K1 Sb3 Zn4 (P4/mmm, no. 123) was studied in DFT (PBEsol), where its DOS within ~0.2 eV of E$_F$ equals 0.120 states/eV per atom, its G$_{VRH}$ equals 6.32 GPa, its Hill-averaged Young's modulus equals 17.65 GPa, its elastic constant C$_{11}$ equals 49.32 GPa, its elastic constant C$_{12}$ equals 24.34 GPa and its elastic constant C$_{13}$ equals 19.16 GPa. Within PET-OMAD-S (machine-learned potential), TiZrTa2Si2 (I4mm) is found to have a softest optical mode frequency at q = 0 (negative if unstable) of 133.8 1/cm.